With BLYP, we obtain for a neutral Ge vacancy in MgCoGeO4 (Imma) (28-atom cell, from the pure elements) (remark: doubtful: it includes the strain energy of another functional's geometry) a formation energy of 3.48 eV.

With PBE, we obtain for a (010) film of AgAl3 (about 12 Å thick ({110} on the underlying cubic axes), with Co for the outermost Ag) a mean nearest-neighbour distance of 2.598 Å, a z_max − z_min of the atomic positions of 9.720 Å and a distance from a substituted site to the nearest host atom in the film of 2.267 Å.

Calculations on a neutral Ge vacancy in rhombohedral ordered Ge₀.₁₂₅Si₀.₈₇₅ (R3m) (32-atom host supercell, Ge-rich regime) with LDA yield a formation energy of 3.18 eV.

With PBEsol, we obtain for Pb replacing Cu in hexagonal SrCuP (P6₃/mmc) (1 of 8 replaced) an electronic density of states near the Fermi level (within about 0.4 eV) of 0.209 states/eV per atom.

Calculations on a (112̄0)-oriented rhombohedral Si₃C surface (R3m) (film 6.8 angstroms in thickness) with PBE yield a mean nearest-neighbour distance of 1.987 Å, a slab thickness d between the centres of the outermost atoms of 6.522 Å and a shortest interatomic contact of 1.839 Å.

Calculations on a two-dimensional structure of monoclinic Bi₃SbTe₆ (Pm) (2L) with PBE+D3(BJ) (remark: doubtful) yield a conduction band minimum below the vacuum level of 4.42 eV.

Calculations on trigonal YGaSe₃ (P3m1) with r2SCAN yield a calculated Eg of 0.68 eV.

With PBE, we obtain for a (110)-oriented tetragonal Fe₂CuNi surface (P4/mmm) (film 7.1 angstroms in thickness) a surface energy γ of 2.02 J m-2.

Calculations on orthorhombic CrCTe (Pmn2₁) with PBE+rVV10L (remark: doubtful: it includes the strain energy of another functional's geometry) yield an E_form of 0.61 eV atom⁻¹.

With LDA, we obtain for a (010)-oriented orthorhombic ordered K₀.₈Na₀.₂Cl surface (Immm) (film 9.2 angstroms in thickness) a calculated minimum direct band gap of 4.766 eV.

Calculations on a neutral Ga interstitial in Ga2CS (R3m) (28-atom cell, from the pure elements) with PBE+D3(BJ) (remark: doubtful: it includes the strain energy of another functional's geometry) yield a formation energy of 4.24 eV.

Calculations on a sheet of HfSnPt2S8 with r2SCAN+rVV10 (remark: doubtful: it includes the strain energy of another functional's geometry) yield an E_form of -0.75 eV atom⁻¹.

Calculations on a two-dimensional structure of aluminium nitride (AlN) with HSE06 yield a conduction band minimum below the vacuum level of 2.05 eV.

Calculations on P replacing N in rock-salt zirconium(III) nitride (6.25% P-doped) with PBE yield a lattice parameter a of 4.644 Å, a ⟨dNN⟩ (dopant site, 6-fold coordination) of 2.455 Å and a change in cell volume per atom of 3.322 %.

Calculations on orthorhombic PdNiGe₂ (Pmn2₁) with MACE-MPA-0 (machine-learned potential) yield a minimum optical phonon frequency ω_min at the Γ point (imaginary modes negative) of 78.09 cm^-1.

With r2SCAN, we obtain for a (001)-oriented monoclinic Ru₂Rh surface (C2/m) (film 12.3 angstroms in thickness) an electronic density of states near the Fermi level (within about 0.2 eV) of 1.123 states/eV per atom.

Calculations on AgSe (F-43m) with r2SCAN+D3(BJ) yield an E_form of 0.12 eV atom⁻¹.

With HSE06@PBE, we obtain for a sheet of In4Se3S (Pm) (2 layers) a calculated minimum direct band gap of 1.834 eV.

With PBE+D3, we obtain for a (100)-oriented tetragonal ordered Ga₀.₅Al₀.₅Sb surface (P4̄m2) (film 6.5 angstroms in thickness) (remark: doubtful: it includes the strain energy of another functional's geometry) a surface energy γ of 0.69 J m-2.

With PBEsol, we obtain for a neutral Te vacancy in CsTeSeO6 (Imma) (36-atom cell, from the pure elements) (remark: doubtful: it includes the strain energy of another functional's geometry) a formation energy of 7.59 eV.

With PBEsol, we obtain for neutral Li in an interstitial position in rhombohedral copper aluminium ditelluride (CuAlTe₂) (R3m) (28-atom host supercell) a maximum host-atom displacement Δr_max of 0.065 Å.

Calculations on a neutral N interstitial in alpha-Si3N4 (P31c) (28-atom cell) with PBE yield a maximum host-atom displacement Δr_max of 0.439 Å.

With r2SCAN, we obtain for tetragonal Ag₂PdH₄ (I4/mmm) a cell volume per atom of 10.7 A^3/atom.

Calculations on Hf replacing Re in tetragonal TaRe₂ (I4/mmm) (1 of 18 replaced) with PBEsol yield a lattice parameter a of 3.155 Å, a lattice constant c of 9.460 Å, a ⟨dNN⟩ (dopant site, 8-fold coordination) of 2.772 Å and a change in cell volume per atom of 1.015 %.